DFT results

Within TPSS, intermetallic AgLa2Y (No. 99) (remark: doubtful: it includes the strain energy of another functional's geometry) is found to have a formation energy of -0.11 eV/atom.
SnTi3C2Ge2 (No. 25) was studied in optB88-vdW (remark: doubtful: it includes the strain energy of another functional's geometry), where its formation energy equals 0.12 eV/atom.
PrAuSi (P63mc) was studied in DFT-PBEsol, where its formation energy equals -0.80 eV/atom.
HfZr3N4 (Pm-3m) was studied in DFT-PBEsol, where its formation energy equals -1.92 eV/atom.
MgRuO4Cl (C2/m) was studied in DFT-HSE06, where its formation energy equals -1.14 eV/atom.
TiTa2NbC2 (titanium tantalum niobium carbide) (No. 6) was studied in r2SCAN+rVV10, where its formation energy equals -0.71 eV/atom.
SrCaBiBr (strontium calcium bismuth bromide) (No. 160) was studied in mBEEF, where its formation energy equals -1.46 eV/atom.
Within DFT-PBEsol, intermetallic Ir2CuAgAl4 (No. 21) is found to have a formation energy of -0.60 eV/atom.
Nb4ZnC2S (P-6m2) was studied in r2SCAN+SOC, where its formation energy equals -0.72 eV/atom.
Within DFT-r2SCAN, CsRbAg2Se2 (cesium rubidium silver selenide) (No. 99) is found to have a formation energy of -0.78 eV/atom.
Within r2SCAN+D3(BJ)-ATM, BaAl2B2O7 (R32) (remark: doubtful: it includes the strain energy of another functional's geometry) is found to have a formation energy of -2.72 eV/atom.
CuAlS2 (copper aluminum sulfide) (No. 156) was studied in DFT-PBEsol, where its formation energy equals -0.75 eV/atom.
Within PET-OMat-S (machine-learned potential), PdPt7Si4 (palladium platinum silicide) (No. 121) is found to have a formation energy of -0.71 eV/atom.
MgHg3S4 (magnesium mercury sulfide) (No. 156) was studied in DFT-r2SCAN, where its formation energy equals -0.58 eV/atom.
CaGaAlS4 (calcium gallium aluminum sulfide) (No. 63) was studied in DFT (LDA) (remark: doubtful: it includes the strain energy of another functional's geometry), where its formation energy equals -1.32 eV/atom.
Within PET-OMat-S (machine-learned potential), InGa5P5Sb (No. 156) is found to have a formation energy of -0.29 eV/atom.
YB2C2 (No. 127) was studied in DFT (LDA) (remark: doubtful: it includes the strain energy of another functional's geometry), where its formation energy equals -0.51 eV/atom.
Within PET-OMat-S+D3(BJ) (machine-learned potential), InGa7Sb8 (indium gallium antimonide) (No. 160) is found to have a formation energy of -0.07 eV/atom.
CsK2I3 (P-3m1) was studied in rSCAN, where its formation energy equals -1.80 eV/atom.
Sr5S4Te (No. 87) was studied in DFT-r2SCAN, where its formation energy equals -2.35 eV/atom.
SrSnO2 (strontium tin oxide) (No. 59) was studied in WC, where its formation energy equals -2.09 eV/atom.
Within PET-OMat-S+D3(BJ) (machine-learned potential), SnGeSSe3 (No. 156) is found to have a formation energy of -0.29 eV/atom.
Pb2SbI (No. 166) was studied in DFT-PBEsol, where its formation energy equals -0.32 eV/atom.
Within LAK, LiInSe2 (lithium indium selenide) (No. 166) is found to have a formation energy of -0.95 eV/atom.
Within DFT-PBEsol, BaSc2HfO6 (barium scandium hafnium oxide) (No. 146) is found to have a formation energy of -3.43 eV/atom.
Sc2InN3 (scandium indium nitride) (No. 11) was studied in r2SCAN+rVV10 (remark: doubtful: it includes the strain energy of another functional's geometry), where its formation energy equals -1.51 eV/atom.
AgCuS (silver copper sulfide) (No. 194) was studied in PET-OMat-S (machine-learned potential), where its formation energy equals -0.04 eV/atom.
Within DFT-HSE06, Zr4SeS (No. 187) (remark: doubtful: it includes the strain energy of another functional's geometry) is found to have a formation energy of -1.14 eV/atom.
Sr2MgP2 (strontium magnesium phosphide) (No. 36) was studied in PET-MAD-S 1.6+D3(BJ) (machine-learned potential), where its formation energy equals -1.26 eV/atom.
Within DFT-r2SCAN, TiZrGeSe6 (No. 146) (remark: doubtful: it includes the strain energy of another functional's geometry) is found to have a formation energy of -0.94 eV/atom.
Within DFT-r2SCAN, CsRbGeBr4 (I4mm) is found to have a formation energy of -1.54 eV/atom.
Ba2AgCuAs2 (P-6m2) was studied in MS2 (remark: doubtful: it includes the strain energy of another functional's geometry), where its formation energy equals -0.77 eV/atom.